Calculated properties

- LiRaAgAs2 (I-4m2): MVS density of states within about 0.2 eV of the Fermi level 0.042 states/eV per atom